Formula  Symmetry  Case  Theory  Remark  γ_surf [J/m^2]  measured
Cd6SSe4Te (100)  C2  6.5 Å thick  r²SCAN+SOC  doubtful: it includes the strain energy of another functional's geometry  0.4  -
Ti3Ni2 (110)  P4/mmm  4.2 Å thick  r2SCAN meta-GGA  -  1.8  -
Sc5Ru4Au  P4/mmm  (110) surface, 9.1 Å film  DFT-LDA  doubtful: it includes the strain energy of another functional's geometry  2.1  -
Sc3Cu3SiGe2 (10-10)  P-62m  11.1 Å thick  r2SCAN meta-GGA  -  1.8  -
Ni4Cu3Al (100)  I4/mmm  5.4 Å thick  r2SCAN meta-GGA  -  2.2  -
ordered In0.5Al0.5As (11-20)  P3m1  12.4 Å thick  PET-MAD-S 1.6 (machine-learned potential)  -  0.6  -
Nb2W3Mo6 (100)  C2/m  14.2 Å thick  rMS-RPBEl  doubtful: it includes the strain energy of another functional's geometry  3.2  -
Cu2SiS3 (010)  Fdd2  11.0 Å thick  r2SCAN meta-GGA  -  0.5  -
MnPt3Sb8 (0001)  R-3  7.4 Å thick  DFT (PBEsol)  not the ground state  1.1  -
MnP-type IrSi (110)  Pnma  7.0 Å thick  r²SCAN+D3(BJ)  doubtful: it includes the strain energy of another functional's geometry  2.6  -
ordered Mg0.25Hg0.25Zn0.5S (11-20)  R3m  3.9 Å thick  HSEsol  doubtful: it includes the strain energy of another functional's geometry  0.4  -
VNbO4 (100)  Cmm2  9.9 Å thick  optB88-vdW  doubtful: it includes the strain energy of another functional's geometry  1.2  -
Fr2PdH6 (110)  Fm-3m  9.6 Å thick  DFT (PBEsol)  -  0.2  -
RbSnCl2I  P21/m  (110) surface, 9.2 Å film  r²SCAN+D3(BJ)-ATM  -  0.2  -
Pt3Ag (11-20)  R-3m  4.1 Å thick  r²SCAN+SOC  doubtful: it includes the strain energy of another functional's geometry  1.9  -
Sc2ZrZn  P4/mmm  (110) surface, 4.5 Å film  DFT (PBEsol)  -  1.3  -
VRh4Pt4 (100)  I4/mmm  8.1 Å thick  HSE06 hybrid DFT  doubtful: it includes the strain energy of another functional's geometry  2.5  -
HfVAu4 (101)  P4/mmm  12.8 Å thick  r2SCAN meta-GGA  -  1.8  -
CuIrS2  R-3m  (11-20) surface, 10.7 Å film  HSE12s  doubtful: it includes the strain energy of another functional's geometry  1.1  -
Y3RhIn2Al3  P-62m  (10-10) surface, 12.3 Å film  r2SCAN meta-GGA  -  1.2  -
Fe5Co4 (100)  I4/mmm  8.4 Å thick  DFT (PBEsol)  -  2.9  -
Fe5Pt2Pd2Ni (110)  P4mm  7.5 Å thick  r2SCAN meta-GGA  -  2.1  -
Rh5CuAl6 (001)  Immm  19.1 Å thick  SevenNet-l3i5 (machine-learned potential)  -  1.5  -
WAlO4 (010)  Cmmm  13.3 Å thick  optB86b-vdW  doubtful: it includes the strain energy of another functional's geometry  1.1  -
MgCuSb (10-10)  P63mc  3.7 Å thick  MS0  doubtful: it includes the strain energy of another functional's geometry  0.9  -
Mg2Sc2Pd  I4/mmm  (110) surface, 9.2 Å film  r2SCAN meta-GGA  -  1.1  -
Al2B3As3Sb2  Imm2  (010) surface, 5.6 Å film  r2SCAN meta-GGA  doubtful: the cells may differ in a second way, such as a distortion that only some of them made, so their differences needn't come from the stated change  0.9  -
BSi2P (110)  I-42d  12.3 Å thick  DFT-LDA  doubtful: it includes the strain energy of another functional's geometry  1.9  -
NbIrIn (10-10)  P-62m  13.3 Å thick  r2SCAN meta-GGA  -  2.0  -
Sr2PtZn (010)  Amm2  4.4 Å thick  r2SCAN meta-GGA  -  0.6  -
TaNbNi (010)  Fddd  6.3 Å thick  HSE06 hybrid DFT  doubtful: it includes the strain energy of another functional's geometry  2.7  -
V (001)  Pm-3n  4.1 Å thick  HSE06 hybrid DFT  doubtful: it includes the strain energy of another functional's geometry  3.0  V (bcc, Im-3m): mean surface energy 2.5 J/m²